compound, space group, system, functional, result
tungsten carbide WC, R3m, -, PBEsol, density of states within about 0.2 eV of the Fermi energy 0.421 states/eV per atom; mean magnitude of the group velocity on the Fermi surface 4.493 10⁵ m/s
tantalum molybdenum sulfide TaMoS4, Cm, "biaxial ε∥ = +1.5%, (100) plane", rSCAN, density of states within about 0.2 eV of the Fermi energy 0.410 states/eV per atom